{"compound": "Ge3Hf3N8", "space_group": "R3", "method": "PET-OMAD-S (machine-learned potential)", "average volume per atom [A^3/atom]": 13.2}